crystal, space group, system, theory, formation enthalpy [eV atom⁻¹]
LiSn2Te3, R-3m, no spin, DFT-r2SCAN, -0.45